{"compound": "AlB2-type scandium diboride", "method": "r2SCAN meta-GGA", "mass density [g/cc]": 3.67, "energy above the lowest-energy combination of other phases [meV/atom]": -465, "cohesive energy of the solid [eV atom⁻¹]": 6.36, "electronic DOS g(E_F) [per eV per atom]": 0.28, "observed": "density = 3.67 g/cm³ (AlB2 type, 298 K)"}
{"compound": "HfPtSi", "space_group": "Pnma", "system": "(210) surface, slab: large", "method": "r2SCAN meta-GGA", "adsorption energy E_ads of H at the r2SCAN level [eV]": -0.47}